DFT results

According to PBE, tetragonal NiPt₂Fe (P4/mmm) has a DOS within ~0.4 eV of E_F of 1.166 states/eV per atom, a spin polarization near the Fermi level of -35.75 % and a maximum local spin moment of 2.959 μB.
According to r2SCAN, tetragonal Au₃Pd (I4/mmm) has a DOS within ~0.2 eV of E_F of 0.298 states/eV per atom and a mean magnitude of the group velocity on the Fermi surface of 9.951 10⁵ m/s.